First-principles data

With r²SCAN, we obtain for an O atom (bonded to 1 In and 3 Zn; to 2 In and 2 Zn without the defect; 3.21 Å from the defect) at an O vacancy holding two H (charge 0; as two H on metals; the missing O was bonded to 1 In, 1 Ga and 2 Zn; nearest metals Ga at 1.9 Å, Zn at 2.1 Å, Zn at 3.1 Å, In at 3.3 Å and In at 3.4 Å) in amorphous InGaZnO4 quenched at 270 K/ps (remark: not checked against measurements; a learned potential made the glass; includes a lasting rearrangement of the glass; with the core hole its sign may differ) an O 1s binding energy shift in the initial-state approximation, relative to the O mean in the pristine film of -0.10 eV and an initial-state chemical shift of the O 1s XPS binding energy from the same atom's defect-free value of 0.36 eV.